First-principles data

- 4H-SiC (space group P63mc): HSE theoretical lowest direct bandgap 4.37 eV [expt.: SiC (cubic, F-43m): smallest direct gap 6.0 eV (300 K)]